First-principles data

crystal, symmetry, system, method, remark, result
AlN(0001) surface terminated by NH2 on three quarters of the top Al and by NH3 on the remaining quarter, -, "tricarbonyl(2,3-dimethylbutadiene)ruthenium adsorbed, simulation cell cross-section 1.00 nm²", transition-state theory on HSE06-D3(BJ)//r²SCAN+rVV10, not checked against measurements; the polar slab has an unscreened field, molecular desorption activation energy from the local Arrhenius slope at 250 °C 0.57 eV; log10 of the first-order rate constant for molecular desorption in s⁻¹ at 150 °C 11.1; log10 of the first-order rate constant for molecular desorption in s⁻¹ at 250 °C 12.4
Rh, No. 225, "cleavage through a sheet of Li on Rh sites in the (111) plane, 1 Li per 4 primitive in-plane unit cells (planar density 4.0 × 10¹⁴ cm⁻²), electrically neutral cell, fracture plane between layers 2.19 Å apart, Li inside the crystal before fracture", DFT-r2SCAN, -, q_Bader(Li) 0.85 e; closest Li-Rh contact 2.677 Å; dilation normal to the plane of the sheet -0.02 Å